First-principles data

| compound | symmetry | functional | result |
|---|---|---|---|
| Zn5Ni6Ge | Cmmm | r²SCAN | volume 12 Å³/atom |
| In12CoLa4 | Im-3m | r²SCAN | bulk modulus 59 GPa |
| CuRu4Ti5 | P4/mmm | r²SCAN | interband ε2 (0.5 eV) 52; interband ε2 (0.75 eV) 23; interband ε2 (1 eV) 20; interband ε2 (1.25 eV) 22; interband ε2 (1.5 eV) 22; interband ε2 (2 eV) 32 |
| Zn2PtCa2 | C2/m | r²SCAN | mean Bader basin volume (Ca) 15.2 Å³; mean Bader basin volume (Pt) 31.2 Å³; mean Bader basin volume (Zn) 25.4 Å³ |